First-principles data

Calculations on Ge2SiSn [P3m1, No. 156] with PET-OMAD-S (machine-learned potential) yield an energy of mixing ΔE_mix (reference states: SnSi3 and SnGe3, both in space group P3m1) of 2.522 meV atom⁻¹.